Simulation summary

When ZrCaP2O8 [C2/m, no. 12] is calculated with HSE06, the formation energy is -3.00 eV per atom.